CaCO<sub>3</sub> in Pnma (+1.6% equibiaxial strain in (001)) was studied in PET-OMat-S (machine-learned potential), where its energy relative to the unstrained structure equals 1.745 meV/atom and its mean in-plane stress (negative in compression) equals 1.360 GPa. Within GFN1-xTB (tight binding), SnSi<sub>2</sub> in I4/mmm (-2.25% equibiaxial strain in (110)) is found to have an energy relative to the unstrained structure of 12.54 meV/atom and a mean in-plane stress (negative in compression) of -6.392 GPa. YRu<sub>3</sub>Si<sub>2</sub> in P6/mmm (-1.5% equibiaxial strain in (10-10)) was studied in PET-MAD-S 1.6 (machine-learned potential), where its energy relative to the unstrained structure equals 7.645 meV/atom and its mean in-plane stress (negative in compression) equals -5.220 GPa. In<sub>2</sub>Ga<sub>2</sub>AlAs<sub>5</sub> in R3m (uniaxial strain ε = -0.5% along [11-20]) was studied in GGA-PBEsol, where its energy relative to the unstrained structure equals 0.177 meV/atom and its σ<sub>uniaxial</sub> (tensile > 0) equals -0.432 GPa.